formula & space group & case & functional & result \\
\hline
CuAgZnGeS$_{4}$ & I$\bar{4}$ & +1.12% shear strain between [110] and [001] & r²SCAN+D3(BJ) & computed E$_{g}$ 0.8 eV \\
Ta2AlCo5 & C222 & - & GGA-PBEsol & total magnetic moment per atom 0.2 μB/atom \\